First-principles data

Q: What does LDA give for L12 TiPt3 in Pm-3m (on the lattice of VPt3)?
A: The B$_0$ is 319 GPa.

Q: What does TPSS give for a sheet of PbI$_2$?
A: The lowest optical phonon frequency at Γ (imaginary shown as negative) is 57.95 cm^-1.